Computed values

## the first transition state in the aqueous cleavage of the Sn-O bond of Sn(CH3)2(OH)-OSn(OH)2CH3 (a cluster model of a tin-oxo resist) by HF2⁻, 3 further explicit waters, etchant at 1 mol/L, a path on which the metal first binds the new group; at this point: Sn-F forms and H transfer
B3LYP-D4/C-PCM results
internuclear distance of the scissile Sn–O bond to the leaving group: 2.022 angstrom
abs(ν_imag): 66 cm-1
length of the forming Sn–F bond: 2.892 angstrom
angle of the bond being formed to the leaving-group bond: 73 degrees

## monoclinic HfO2, C-La pair (C(O)–La(Hf)), charge 0, at a 4-fold site of O, C1 symmetry, local vibrational mode: the 2nd highest of 2, an asymmetric Hf-C-Hf stretch
PBEsol at r2SCAN's lattice results
remark: its lab check passed, but had no case like this; may lie within the host's longitudinal optical band
harmonic wavenumber: 813 cm-1